Computed values

Calculations on HfGe3O8 (space group Immm) with r2SCAN yield an electron band mass of 0.27 mₑ.